Computed values

Q: What does rev-vdW-DF2 give for a (101)-oriented surface of trirutile-type Li₂GeF₆ (d_slab = 8.1 Å)?
A: The calculated direct gap E_g,dir is 6.354 eV.

Q: What does r2SCAN+D3(BJ) give for a sheet of Sn3Ge2S2Se8 in Cm (2 layers)?
A: The calculated direct gap E_g,dir is 0.566 eV.